With PBE+D3(BJ), we obtain for Mo₃ReS₈ (P6̄m2) (+2% uniaxial strain along [11-20], other dimensions held) a mean NN distance of 2.395 Å, a shortest S–X distance (X in the first shell) of 2.387 Å and a longest S–neighbour distance in the first coordination sphere of 2.412 Å.
With GGA-PBEsol, we obtain for potassium tritelluride (K₂Te₃) (Pnma) (+2.25% biaxial strain in the (001) plane, other dimensions held) a mean NN distance of 3.134 Å, a shortest K–X distance (X in the first shell) of 3.541 Å and a longest K–neighbour distance in the first coordination sphere of 3.941 Å.
Calculations on rock-salt SiC (Fm-3m) (+3.6% uniaxial strain along [111], other dimensions held) with GGA-PBE yield a mean NN distance of 2.053 Å, a shortest Si–X distance (X in the first shell) of 2.053 Å and a longest Si–neighbour distance in the first coordination sphere of 2.053 Å.
With GGA-PBEsol, we obtain for PtNi₇Ge₇Si (Cm) (+1.6% biaxial strain in the (001) plane, other dimensions held) a mean NN distance of 2.349 Å, a shortest Ge–X distance (X in the first shell) of 2.327 Å and a longest Ge–neighbour distance in the first coordination sphere of 2.867 Å.
Calculations on TiSiC₂ (P3m1) (on the lattice of HfSiC2) with GGA-PBE yield a mean NN distance of 2.022 Å and an avg. NN distance at the Ti site (4 neighbors) of 2.092 Å.
Calculations on Zr₂Ti₃N₅ (R3̄m) (+2% uniaxial strain along [1-100], other dimensions held) with GGA-PBE yield a mean NN distance of 2.186 Å, a shortest Zr–X distance (X in the first shell) of 2.264 Å and a longest Zr–neighbour distance in the first coordination sphere of 2.282 Å.
Calculations on TlVP2Br2 (P-6m2) (on the lattice of InVP2Br2) with PBE+D3(BJ) yield a mean NN distance of 2.667 Å and an avg. NN distance at the Tl site (6 neighbors) of 3.028 Å.
With GGA-PBE, we obtain for rutile GeO2 (P42/mnm) (+2.25% biaxial strain in the (110) plane, other dimensions held) a mean NN distance of 1.929 Å, a shortest O–X distance (X in the first shell) of 1.921 Å and a longest O–neighbour distance in the first coordination sphere of 2.004 Å.
With GGA-PBEsol, we obtain for Zr₃NbN₄ (Cmmm) (+1.12% shear strain between [001] and [010]) a mean NN distance of 2.248 Å, a shortest N–X distance (X in the first shell) of 2.242 Å and a longest N–neighbour distance in the first coordination sphere of 2.265 Å.
With GGA-PBEsol, we obtain for hafnium oxide (HfO₂) (P4₂/nmc) (remark: doubtful) a mean NN distance of 2.057 Å.
Calculations on Ni₂GeSi (Pmn2₁) (+2% biaxial strain in the (010) plane, other dimensions held) with GGA-PBEsol yield a mean NN distance of 2.315 Å, a shortest Ni–X distance (X in the first shell) of 2.276 Å and a longest Ni–neighbour distance in the first coordination sphere of 2.834 Å.
With GGA-PBEsol, we obtain for TaNbCN (P3m1) (+2.4% biaxial strain in the (0001) plane, other dimensions held) a mean NN distance of 2.230 Å, a shortest Nb–X distance (X in the first shell) of 2.226 Å and a longest Nb–neighbour distance in the first coordination sphere of 2.264 Å.
With rev-vdW-DF2, we obtain for SnPtS2Se2 (P3m1) (+2.25% shear strain between [11-20] and [0001]) a mean NN distance of 2.552 Å, a shortest Sn–X distance (X in the first shell) of 2.609 Å and a longest Sn–neighbour distance in the first coordination sphere of 2.705 Å.
With GGA-PBE, we obtain for Co₂Pd₄Ge₂Si (Pm) (on the lattice of Pt2Pd4Ge2Si) a mean NN distance of 2.441 Å and an avg. 1NN shell distance (Co site) of 2.794 Å.
With r²SCAN, we obtain for Cu₃SbS₄ (I4̄3m) (on the lattice of Na3SbS4) a mean NN distance of 2.575 Å and an avg. NN distance at the Cu site (4 neighbors) of 2.941 Å.
With GGA-PBEsol, we obtain for a 2D sheet of niobium diselenide (NbSe₂) (on the lattice of NbS2) a mean NN distance of 2.564 Å, a separation of the outermost nuclei along the surface normal of 3.430 Å and an avg. NN distance at the Se site (3 neighbors) of 2.564 Å.